Computed values

With r2SCAN, we obtain for a Ga atom (bonded to 4 O at 1.81 to 1.90 Å) (the highest in coupling of 3 such) in a-InGaZnO (In:Ga:Zn = 1:4:1) (defect-free, quenched sample 6) (remark: such values missed their lab check; a learned potential made the glass) a gallium-71 quadrupolar coupling C_Q of 15.2 MHz and an electric-field-gradient (EFG) asymmetry η of 0.07. Calculations on a Ga atom (bonded to 4 O; 3.12 Å from the defect) at an O vacancy with one H 2.1 Å away (charge -1; as H on metal; the missing O was bonded to 3 Ga; the metals nearest to the vacant site are Ga at 1.5 Å, Ga at 1.6 Å, Ga at 2.1 Å, Ga at 3.2 Å and Zn at 3.3 Å) in amorphous Ga-Zn oxide (Ga:Zn = 5:1) with LAK on r2SCAN geometries (remark: such values missed their lab check; a learned potential made the glass; metals trap two of the electrons) yield a gallium-71 quadrupolar coupling C_Q of 24.3 MHz. With r2SCAN, we obtain for a Ga atom (bonded to 4 O at 1.83 to 1.89 Å) in amorphous indium gallium oxide with an atomic In:Ga ratio of 1:5 (defect-free, quenched sample 7) (remark: such values missed their lab check; a learned potential made the glass) a gallium-71 quadrupolar coupling C_Q of -14.8 MHz and an electric-field-gradient (EFG) asymmetry η of 0.51. With HSE06 on r2SCAN geometries, we obtain for a Ga atom (bonded to 4 O at 1.83 to 1.87 Å) in amorphous indium gallium oxide with an atomic In:Ga ratio of 1:2 (defect-free, quenched sample 4) (remark: such values missed their lab check; a learned potential made the glass; the sign means little, as η is near 1) a gallium-71 quadrupolar coupling C_Q of 12.2 MHz.